{"compound": "Ti₂SiMoC₄", "space_group": "P3m1, No. 156", "method": "MACE-MPA-0 (machine-learned potential)", "bulk modulus K [GPa]": 152}
{"compound": "HfSn₂Te₆", "space_group": "C2/m, No. 12", "method": "rev-vdW-DF2", "remark": "doubtful", "N(E) within ~0.2 eV of E_F [states/eV per atom]": 0.619}
{"compound": "Cs₃BiO₄", "space_group": "Imm2, No. 44", "method": "MACE-MPA-0+D3(BJ) (machine-learned potential)", "lowest ω_opt(Γ) (< 0 if imaginary) [1/cm]": -46.49}
{"compound": "CeCoSi", "space_group": "P4/nmm, No. 129", "system": "uniaxial strain ε = -0.75% along [001]", "method": "CHGNet 0.3.0 (machine-learned potential)", "E_strain [meV per atom]": 0.185, "applied uniaxial stress (σ > 0 for tension) [GPa]": -0.441}
{"compound": "Mo5Fe3", "space_group": "Cmmm", "method": "LDA", "magnetic moment per atom [μB/atom]": 0.66}
{"compound": "GaAl4PAs4", "space_group": "Imm2", "method": "MACE-MPA-0 (machine-learned potential)", "shear modulus (VRH average) [GPa]": 36.77, "Young's modulus (Voigt–Reuss–Hill average) [GPa]": 96.01, "Poisson's ratio (Hill)": 0.305, "Vickers hardness (empirical model) [GPa]": 5.552, "polycrystalline longitudinal sound velocity [km s⁻¹]": 5.964, "aggregate shear-wave velocity V_S [km s⁻¹]": 3.157}
{"compound": "MgScCuZn", "space_group": "P4/nmm, No. 129", "method": "r²SCAN", "N(E) within ~0.4 eV of E_F [states/eV per atom]": 0.424}
{"compound": "SnReS₂Se₂", "space_group": "C2/m, No. 12", "method": "r2SCAN+rVV10", "formation energy from the elements [eV atom⁻¹]": -0.35}
{"compound": "C₇H₉NO₆S", "space_group": "P1̄, No. 2", "system": "at a pressure of 1 GPa", "method": "LC-ωPBE", "calculated band gap E_g [eV]": 9.23}
{"compound": "HfInTe₂", "space_group": "R3̄m, No. 166", "system": "lattice fixed to that of HfInSe₂", "method": "LDA", "calculated band gap E_g [eV]": 0.00}
{"compound": "In₂GaPBi₂", "space_group": "I4̄m2, No. 119", "method": "MACE-MPA-0 (machine-learned potential)", "remark": "without LO-TO splitting", "highest-frequency Γ mode without LO–TO splitting [1/cm]": 258}
{"compound": "Zn4Si3GeO12", "space_group": "P-1", "system": "at 5 GPa", "method": "r²SCAN", "atomic volume [Å³ per atom]": 8.4}
{"compound": "Sc2Al3BN6", "space_group": "R3", "method": "HSE06+BSE", "ground-state direct-exciton binding energy [eV]": 0.584, "photon energy of the first optically allowed exciton resonance [eV]": 4.146, "RI at 589 nm (incl. excitons)": 2.496}
{"compound": "CrPtPdNi", "space_group": "P2/m, No. 10", "system": "biaxial ε_∥ = -1.6%, (010) plane", "method": "GGA-PBEsol", "atomic volume [Å³ per atom]": 13.1}
{"compound": "Cu2NiSn", "space_group": "P4/mmm", "method": "LDA+SOC", "N(E) within ~0.2 eV of E_F [states/eV per atom]": 0.443}
{"compound": "Zr3TaGa2", "space_group": "P-3m1", "method": "GGA-PBEsol", "N(E) within ~0.2 eV of E_F [states/eV per atom]": 0.777}